Simulation summary

monoclinic SnPdAg (space group Cm), same cell size and shape as AgInSn | WC | N(E) within ~0.2 eV of EF: 0.474 states/eV per atom | average Fermi velocity: 6.132 10⁵ m/s | Drude plasma energy ħω_p averaged over directions: 5.272 eV | ρ0λ averaged over transport directions: 13.60 10⁻¹⁶ Ω m²
monoclinic Ra4S3O (space group C2/m) | r2SCAN | a-axis lattice constant: 17.15 Å | lattice parameter b: 4.368 Å | c-axis lattice parameter: 7.634 Å | crystal density: 6.563 g/cc | average nearest-neighbor distance ⟨dNN⟩: 3.089 Å | interaxial angle β in the conventional cell: 115.9 degrees
Na2SrSbF (space group P4/mmm) | HSE06 | atomic volume: 24 Å³/atom
trigonal LaAg2As2 (space group P-3m1), same cell size and shape as Mg2LaAs2 | r²SCAN+SOC | N(E) within ~0.2 eV of EF: 0.589 states/eV per atom
orthorhombic ordered GeS0.5Se0.5Te (space group Imm2) | LDA (remark: without LO-TO splitting) | maximum zone-center phonon frequency (no LO-TO splitting): 244 cm^-1
orthorhombic Ge2N2O (space group Imm2), +1.6% equibiaxial strain in (001) | HSE06 | calculated direct band gap: 4.326 eV
tetragonal CuMg4Si (space group I422) | PBEsol | atomic volume: 18 Å³/atom
hexagonal Ca3SeC3 (space group P-6m2) | GLLB-SC | harmonic average of the effective mass of holes over crystal directions: 0.851 m_0
In6P3AsSb2 (space group P3m1), -1% uniaxial strain along [1-100] | r²SCAN+D3(BJ)-ATM+SOC | atomic volume: 29 Å³/atom
TaWMo3 (space group I4mm) | AM05 | calculated VBM–CBM gap: 0.0 eV
tetragonal TaKF6 (space group P4_2/mcm) | SevenNet-0 (machine-learned potential) | ΔEf: -3.2 eV atom⁻¹
tetragonal MgBa2F6 (space group I4/mmm) | r2SCAN | a-axis lattice constant: 4.033 Å | c-axis lattice parameter: 16.39 Å | crystal density: 5.145 g/cc | average nearest-neighbor distance ⟨dNN⟩: 2.242 Å